Within PBE0@PBE, a two-dimensional (2D) nanosheet of BiSbSTe2 (No. 160) (2 layers) (remark: doubtful) is found to have an EA of 4.00 eV. Within r²SCAN, Hf substituting for Ti (15-fold site) in Ti7Nb3Si6 (P-62m) (1 in 14) is found to have a cell parameter a of 7.481 Å, a c lattice constant of 5.113 Å, an average bond length at the dopant site (15 nearest neighbors) of 3.047 Å and a ΔV/V (per-atom volumes) of 0.776 %. a (001)-oriented AlTaO4 surface (No. 12) (6.2 Å film) was studied in GGA-PBE, where its mean nearest-neighbour (NN) spacing equals 1.878 Å, its extent of the slab's atomic coordinates along the surface normal equals 4.635 Å and its shortest interatomic distance equals 1.810 Å. Within AM05, a Mg(Ga) center in LiPtGa2 (No. 225) (1 in 16) is found to have a density of states within about 0.4 eV of the Fermi energy of 0.238 states/eV per atom. A (001) slab of bromargyrite (AgBr) (14.6 Å film) was studied in LDA (remark: doubtful: it includes the strain energy of another functional's geometry), where its E_surf equals 0.33 J m-2. PbCdTeSO6 (No. 6) was studied in GGA-PBEsol, where its mass density equals 6.352 g/cm³, its mean nearest-neighbour (NN) spacing equals 1.877 Å, its cell parameter a equals 3.999 Å, its b lattice parameter equals 5.529 Å, its c lattice constant equals 6.809 Å and its β (conventional cell) equals 92.71 °. Within LDA, the (10-10) surface of SiC (P63/mmc) (7.4 Å film) is found to have a density of states within about 0.2 eV of the Fermi energy of 0.429 states/eV per atom. Within PET-OMat-S (machine-learned potential), a neutral Va(Mo) center in TiMoC2 (No. 166) (28-atom cell, from the pure elements) is found to have a formation enthalpy of 3.74 eV. Within GGA-PBEsol, HfTa (R-3m) is found to have a V/N of 19.6 Å3/atom. a (11-20)-oriented SnGeSTe surface (No. 160) (6.2 Å film) was studied in HSE, where its ionisation energy equals 4.66 eV. Within GGA-PBE, the (111) surface of L12 PtNi3 (Pm-3m) (10.6 Å film) is found to have a WF of 5.16 eV. Within LDA, a (110)-oriented rock-salt InN surface (No. 225) (11.5 Å film) is found to have a WF of 4.76 eV. Within GGA-PBEsol, an As(Si) center (site 4 of 9) in GeSi9 (No. 160) (1 in 27) is found to have a calculated largest spacing between adjacent energy levels near the Fermi level of 0.393 eV and a calculated energy separation between the highest filled and lowest empty states of 0.000 eV. A neutral Ge vacancy (site 2 of 5) in SnSi4Ge5 (Cm) (30-atom cell, from the pure elements) was studied in GGA-PBEsol, where its formation enthalpy equals 2.44 eV. A Cu(Ni) center in Co3NiSi4 (No. 146) (1 in 4) was studied in GGA-PBEsol, where its density of states within about 0.4 eV of the Fermi energy equals 0.359 states/eV per atom. TiNbO4 (No. 22) was studied in PBEsol+U, where its net magnetization equals 0.12 μB per atom. hexagonal La2O3 (No. 164) was studied in PBE+D3 (remark: doubtful: it includes the strain energy of another functional's geometry), where its formation energy equals -3.38 eV atom⁻¹. In experiments on it, the formation enthalpy is -1793.7 kJ/mol (A-type hexagonal). Within GGA-PBE, a two-dimensional (2D) nanosheet of SnGeH (with Br for the outermost H) is found to have a WF of 5.73 eV. Within GGA-PBE, a (100)-oriented theta-Al2O3 surface (11.6 Å film) is found to have an EA of 2.56 eV. As measured, Al2O3 (phase not stated) has an electron affinity of 1 eV. Within GGA-PBE, a (11-20)-oriented LuScSbBi surface (No. 160) (6.4 Å film) is found to have an ionisation energy of 4.06 eV. Within GGA-PBEsol, a Bi(Te) center in In2CTe (No. 160) (1 in 7) is found to have a cell parameter a of 3.926 Å, a c lattice constant of 21.90 Å, an average bond length at the dopant site (4 nearest neighbors) of 2.885 Å and a ΔV/V (per-atom volumes) of -0.086 %. Within r²SCAN+D3(BJ), HfZrSe4 (No. 12) (remark: doubtful) is found to have an average electron effective mass of 0.49 mₑ. Within GGA-PBEsol, a (10-10)-oriented Hf2TiN3 surface (No. 164) (8.1 Å film) is found to have an E_surf of 3.01 J m-2. PtAgCuZn (Pmm2) was studied in GGA-PBEsol, where its V/N equals 14.2 Å3/atom.